Computed values

crystal & symmetry & functional & result \\
\hline
TlScPuBr6 & P-31c & r²SCAN+U & scandium site moment 0.17 Bohr magnetons; plutonium site moment 5.42 Bohr magnetons \\
BaBi2CoO2(PO4)2 & P21/c & r²SCAN+U & cobalt site moment 2.63 Bohr magnetons \\
Sr8InSn2 & C2/m, No. 12 & r2SCAN meta-GGA & indium site moment -0.20 Bohr magnetons \\
Sr6Ga2N & Fm-3m & r2SCAN meta-GGA & strontium site moment 0.04 Bohr magnetons; gallium site moment 0.37 Bohr magnetons \\
NaGdRe4O16·4H2O & P-4n2, No. 118 & r2SCAN meta-GGA & gadolinium site moment 6.90 Bohr magnetons \\
Cs3Pu4Br12 & Immm & r²SCAN+rVV10 & plutonium site moment 5.36 Bohr magnetons \\
AcInPuO6 & P-31c, No. 163 & r2SCAN meta-GGA & plutonium site moment 2.09 Bohr magnetons; oxygen site moment -0.07 Bohr magnetons \\
NaTlNpF6 & P-31c, No. 163 & r²SCAN+U & neptunium site moment 2.58 Bohr magnetons \\
Fe5IrSi2 & P-4m2 & r2SCAN meta-GGA & iridium site moment 0.18 Bohr magnetons; silicon site moment -0.07 Bohr magnetons \\
Pb4EuSb3O13 & Cm, No. 8 & r2SCAN meta-GGA & europium site moment 5.93 Bohr magnetons \\
HgCrPuO6 & C2/c, No. 15 & r²SCAN+U & chromium site moment 2.26 Bohr magnetons; plutonium site moment 1.54 Bohr magnetons \\
TlAuUSe3 & Cmcm, No. 63 & r²SCAN+rVV10 & gold site moment -0.03 Bohr magnetons; uranium site moment 2.03 Bohr magnetons \\